Q: What does PBEsol give for Ge5C3 in I-42m?
A: The G_Hill is 105.7 GPa, the VRH Young's modulus is 253.7 GPa, the second-order elastic constant C11 is 245.9 GPa, the second-order elastic constant C12 is 87.10 GPa, the second-order elastic constant C13 is 91.64 GPa and the second-order elastic constant C33 is 236.9 GPa.

Q: What does SOGGA give for tetragonal ordered HgS0.25Te0.75 in P-4m2, tetragonal?
A: The G_Hill is 13.40 GPa, the VRH Young's modulus is 36.74 GPa, the second-order elastic constant C11 is 72.12 GPa, the second-order elastic constant C12 is 29.34 GPa and the second-order elastic constant C13 is 41.65 GPa.

Task: estimate the SevenNet-l3i5+D3(BJ) (machine-learned potential) result for tetragonal CuCa2Sb in I4/mmm, tetragonal.
Answer: G_Hill 16.67 GPa, VRH Young's modulus 45.06 GPa, Poisson's ratio (Hill) 0.351, longitudinal wave velocity of the polycrystalline aggregate 4.019 km/s, transverse acoustic velocity vT in polycrystalline form 1.923 km/s and elastic Debye temperature θD 221.9 K

Q: What does PET-MAD-S 1.6 (machine-learned potential) give for tetragonal SnAlMg4 in P4/mmm, tetragonal?
A: The G_Hill is 26.17 GPa, the VRH Young's modulus is 65.11 GPa, the second-order elastic constant C11 is 77.02 GPa, the second-order elastic constant C12 is 20.85 GPa, the second-order elastic constant C13 is 28.57 GPa and the second-order elastic constant C33 is 71.22 GPa.

Q: What does MACE-MPA-0 (machine-learned potential) give for LaZn3Si in Fmm2?
A: The G_Hill is 45.64 GPa, the VRH Young's modulus is 113.9 GPa, the second-order elastic constant C11 is 131.3 GPa, the second-order elastic constant C12 is 32.09 GPa, the second-order elastic constant C13 is 58.71 GPa and the second-order elastic constant C33 is 115.2 GPa.

Q: What does PET-MAD-S 1.6 (machine-learned potential) give for trigonal ScY2N3 in P-3m1, trigonal?
A: The G_Hill is 126.9 GPa, the VRH Young's modulus is 299.6 GPa, the second-order elastic constant C11 is 318.4 GPa, the second-order elastic constant C12 is 75.08 GPa, the second-order elastic constant C13 is 70.35 GPa and the second-order elastic constant C33 is 338.7 GPa.

Q: What does MEAM (force field) give for V8Co in I4/mmm?
A: The G_Hill is 54.12 GPa, the VRH Young's modulus is 145.8 GPa, the second-order elastic constant C11 is 234.4 GPa, the second-order elastic constant C12 is 123.0 GPa, the second-order elastic constant C13 is 120.1 GPa and the second-order elastic constant C33 is 237.0 GPa.

Q: What does PBEsol give for monoclinic GaAl3AsP2Bi in Cm, monoclinic?
A: The G_Hill is 36.07 GPa, the VRH Young's modulus is 91.95 GPa, the highest Gamma-point phonon wavenumber of the calculated cell is 393.0 cm⁻¹, the ΔH_mix relative to GaAl3P3Bi (R3m) and GaAl3As3Bi (R3m) is 2.427 meV per atom, the Poisson's ratio (Hill) is 0.275 and the longitudinal wave velocity of the polycrystalline aggregate is 5.140 km/s.

Task: estimate the MACE-MPA-0 (machine-learned potential) result for MgBiO3 in R3.
Answer: G_Hill 51.50 GPa, VRH Young's modulus 133.8 GPa, second-order elastic constant C11 204.6 GPa, second-order elastic constant C12 98.67 GPa, second-order elastic constant C13 67.70 GPa and second-order elastic constant C33 146.5 GPa

Task: estimate the PET-MAD-S 1.6 (machine-learned potential) result for orthorhombic CaCs2I3Cl in Immm, orthorhombic.
Answer: G_Hill 6.45 GPa, VRH Young's modulus 16.62 GPa, highest Gamma-point phonon wavenumber of the calculated cell 257.1 cm⁻¹, Poisson's ratio (Hill) 0.289, longitudinal wave velocity of the polycrystalline aggregate 2.427 km/s and transverse acoustic velocity vT in polycrystalline form 1.323 km/s

Q: What does PET-MAD-S 1.6 (machine-learned potential) give for cubic FrAt in Pm-3m, cubic?
A: The G_Hill is 4.81 GPa, the VRH Young's modulus is 11.24 GPa, the second-order elastic constant C11 is 13.20 GPa, the second-order elastic constant C12 is 1.84 GPa, the second-order elastic constant C44 is 4.31 GPa and the Poisson's ratio (Hill) is 0.167.

Task: estimate the PET-OMAD-S (machine-learned potential) result for hexagonal BiAu3Ca2 in P6/mmm, hexagonal.
Answer: G_Hill 19.61 GPa, VRH Young's modulus 53.02 GPa, second-order elastic constant C11 122.2 GPa, second-order elastic constant C12 93.31 GPa, second-order elastic constant C13 31.81 GPa and second-order elastic constant C33 57.60 GPa

Task: estimate the SevenNet-0 (machine-learned potential) result for monoclinic CrCuBaS3 in P21/m, monoclinic.
Answer: G_Hill 22.65 GPa, VRH Young's modulus 58.96 GPa, highest Gamma-point phonon wavenumber of the calculated cell 295.6 cm⁻¹, Poisson's ratio (Hill) 0.301, longitudinal wave velocity of the polycrystalline aggregate 4.136 km/s and transverse acoustic velocity vT in polycrystalline form 2.205 km/s

Task: estimate the PET-OMat-S (machine-learned potential) result for Al2MnWO8 in Cmmm.
Answer: G_Hill 122.6 GPa, VRH Young's modulus 303.3 GPa, Poisson's ratio (Hill) 0.237, longitudinal wave velocity of the polycrystalline aggregate 7.827 km/s, transverse acoustic velocity vT in polycrystalline form 4.597 km/s and elastic Debye temperature θD 703.3 K

Task: estimate the PET-OMat-S (machine-learned potential) result for Hf4ZnGa in P4/mcc.
Answer: G_Hill 45.94 GPa, VRH Young's modulus 120.9 GPa, second-order elastic constant C11 167.6 GPa, second-order elastic constant C12 65.04 GPa, second-order elastic constant C13 92.65 GPa and second-order elastic constant C33 147.8 GPa

Task: estimate the MACE-MPA-0 (machine-learned potential) result for monoclinic Au4Ni4PdAgSr2 in C2, monoclinic.
Answer: G_Hill 33.67 GPa, VRH Young's modulus 89.33 GPa, highest Gamma-point phonon wavenumber of the calculated cell 211.8 cm⁻¹, ΔH_mix relative to Sr2AgPdAu8 (P-6m2) and Sr2AgPdNi8 (P-6m2) 5.577 meV per atom, Poisson's ratio (Hill) 0.327 and longitudinal wave velocity of the polycrystalline aggregate 3.549 km/s